Crystal & Symmetry & Case & Method & Remark & Result \\
\hline
F_O defect in a-In-Ga-Zn-O with a cation ratio of In:Ga:Zn = 3:2:1 & - & host O site with Ga/Zn/Zn/In neighbours originally at 1.87/2.04/2.09/2.10 Å & DD-PBE0 & a learned potential made the glass; not checked against measurements; one site in one model; includes a lasting rearrangement of the glass & Fermi level, counted upwards from the conduction band minimum, at which the ion takes two electrons and parts into a neutral O vacancy and a distant ion (charge +1) 0.32 eV \\
the reaction Ir(CH2CHCH2)(CO)3* → Ir(CO)3* + CH2CHCH2* on Ir(111) precovered with 3.1 CH2CHCH2 per nm² & - & 1.61 nm² cell & rev-vdW-DF2 & this method missed its lab check on clean surfaces' barriers; the barrier may be far too high, as the path may not begin at the reactant's lowest pose; the clean surface was searched harder than the layer & energy of the transition state less that on the clean surface, both relative to the gas 1.05 eV \\
initially clean Cu(100) surface with Cl at a coverage of 7.9 × 10¹⁴ cm⁻² & - & recoil ejection of Cl from the surface, single trajectory, topmost Cl bonded to 4 Cu atoms of the slab and given 3.582 eV of kinetic energy along the outward normal, 1.01 nm² supercell, T = 0 K & r2SCAN molecular dynamics & - & magnetic moment within the Cl's atomic spheres (at 13.54 fs) 0.00 μB; magnetic moment within the Cl's atomic spheres (at 25.32 fs) 0.00 μB; magnetic moment within the Cl's atomic spheres (at 42.02 fs) 0.00 μB; magnetic moment within the Cl's atomic spheres (at 62.39 fs) 0.00 μB; magnetic moment within the Cl's atomic spheres (at 82.54 fs) 0.00 μB; magnetic moment within the Cl's atomic spheres (at 109.22 fs) 0.00 μB \\
hydroxylated α-cristobalite SiO$_{2}$(101) (single silanols, 4.9 OH/nm²) & - & reaction O-Si(OEt)3* + H2 → O-SiH(OEt)2* + EtOH (co-reactant's ligand exchange; following O-H* + Si(OEt)4 → O-Si(OEt)3* + EtOH; the grafted Si is bonded to one O of the surface), simulation cell of area 1.63 nm² & r2SCAN+rVV10 & - & highest occupied level of the slab (before the step, relative to vacuum) -7.14 eV; lowest unoccupied level of the slab (before the step, relative to vacuum) -1.09 eV; change in the cell's outward dipole (at the transition state, from the surface before the step) 0.21 e Å \\
AlN in the flat-layer P6_3/mmc-type hexagonal structure (planarity imposed), with Be on 4.17% and Ti on 4.17% of cation sites & - & zero stress, one Al$_{44}$Be$_{2}$Ti$_{2}$N$_{48}$ special quasirandom structure (SQS) & r2SCAN+rVV10 & - & effective coordination number of N 4.6; mean bond length of N 1.940 Å \\
Ru(0001), with a quarter layer of O in hcp hollows (2×2) & - & C atom (in CH3ClSi; bonded to 3 H and Si) of reacted SiMeCl3 (split into CH3ClSi (on O and Ru) and 2 × Cl (on Ru)), coverage 0.99 per nm² & r2SCAN ΔSCF on r2SCAN+rVV10 geometries & not checked against measurements; other products may be lower & core-level C 1s binding-energy shift (relative to C bonded to 3 H and Si in gaseous SiMeCl3, after adding the adsorbate-free surface's work function) -1.96 eV; initial-state part of the C 1s shift (relative to C bonded to 3 H and Si in gaseous SiMeCl3, after adding the adsorbate-free surface's work function) 0.01 eV; final-state (screening) part of the C 1s shift (relative to C bonded to 3 H and Si in gaseous SiMeCl3, after adding the adsorbate-free surface's work function) -1.97 eV \\
HF$_{2}$⁻-mediated Ga–O bond scission in the Ga$_{2}$O$_{3}$ model cluster Ga(OH)F(H$_{2}$O)-OGa(OH)$_{2}$(H$_{2}$O) in water & - & 3 additional explicit water molecules, 1 M etchant, pathway in which the metal first binds the incoming group & ωB97M-V/C-PCM//B3LYP-D4 & this method missed its lab check; includes the metal's uptake of water; the metal may hold too few waters; forms with a further bridge, which can be much lower, were left out & Gibbs energy of the reactant complex relative to the separated reactants (25 °C) -36.4 kJ/mol; Gibbs energy of the first transition state relative to the separated reactants (Ga-F forms, 25 °C) -7.8 kJ/mol \\
wurtzite AlN & P63mc & C on N's site next to Hf on Al's site, charge -1, spin 1/2, about Cs symmetry, nucleus: Al with 4 N at 1.85 to 1.90 Å, 5.32 Å from the atom with the most spin, mean of 2 alike & hybrid DFT (HSE06) & - & net spin on the atom (in its Voronoi cell) 0.007 electrons; net s spin on the atom (in its PAW sphere) 0.003 electrons; net p spin on the atom (in its PAW sphere) 0.002 electrons; net d spin on the atom (in its PAW sphere) 0.001 electrons \\